Q: What does transition-state theory on PBE0-D3(BJ) on r2SCAN+rVV10 geometries give for one N2 molecule in amorphous SiO2 of low density (remark: not checked against measurements; the glass is a bond-switching model; uncertain by an order of magnitude or more; a real film may be far more permeable; in some cells one of the path's saddles is unconfirmed, so the barrier may be too low, or the top is approximate, as no saddle converged, or what the saddle joins is unconfirmed, or the barrier is only a lower bound for its path)?
A: The median log10 gas permeability over 5 cells (mol·m⁻¹·s⁻¹·Pa⁻¹, dilute limit, 25 °C) is -14.1, the median log10 gas permeability over 5 cells (mol·m⁻¹·s⁻¹·Pa⁻¹, dilute limit, 200 °C) is -14.0, the median log10 gas permeability over 5 cells (mol·m⁻¹·s⁻¹·Pa⁻¹, dilute limit, 400 °C) is -13.9 and the median log10 gas permeability over 5 cells (mol·m⁻¹·s⁻¹·Pa⁻¹, dilute limit, 900 °C) is -13.7.

Task: estimate the transition-state theory on r2SCAN+rVV10 result for one HCl molecule in Si42C10O64 model of amorphous silicon oxycarbide containing 9 at.% carbon and no hydrogen (at the migration bottleneck of one glass model, inside a ring with 7 Si and 7 O members, centred 2.33 Å from the nearest atom before gas insertion, tightest contact 2.19 Å from guest H to host O) (remark: not checked against measurements; the glass is a bond-switching model; may hold only below about 10^4 Pa; for the intact gas, which may also react with the glass; uncertain by an order of magnitude or more; a real film may be far more permeable).
Answer: cell-specific log10 permeability (mol/(m s Pa), dilute gas, T = 25 °C) -34.8

Q: What does transition-state theory on rev-vdW-DF2 on r2SCAN+rVV10 geometries give for one Ar atom in hydrogenated amorphous silicon nitride (SiN:H) with 20% H (modelled as Si44N62H26) (remark: not checked against measurements; the glass is a bond-switching model; uncertain by an order of magnitude or more; a real film may be far more permeable)?
A: The median log10 gas permeability over 5 cells (mol·m⁻¹·s⁻¹·Pa⁻¹, dilute limit, 25 °C) is -67.3, the median log10 gas permeability over 5 cells (mol·m⁻¹·s⁻¹·Pa⁻¹, dilute limit, 200 °C) is -47.7 and the median log10 gas permeability over 5 cells (mol·m⁻¹·s⁻¹·Pa⁻¹, dilute limit, 400 °C) is -37.8.

Task: estimate the transition-state theory on r2SCAN+rVV10 result for one H2O molecule in SiBCN (amorphous, 8 at% H, model formula Si28B24N54C8H10) (remark: not checked against measurements; the glass is a bond-switching model; for the intact gas, which may also react with the glass; may be too low, as a cell with no path isn't counted; uncertain by an order of magnitude or more; a real film may be far more permeable; in some cells what the saddle joins is unconfirmed, or the barrier is only a lower bound for its path, or a lower path may be missing, or the gas only turns or shifts at the saddle).
Answer: median log10 gas permeability over 4 cells (mol·m⁻¹·s⁻¹·Pa⁻¹, dilute limit, 200 °C) -19.1 and median log10 gas permeability over 4 cells (mol·m⁻¹·s⁻¹·Pa⁻¹, dilute limit, 400 °C) -18.1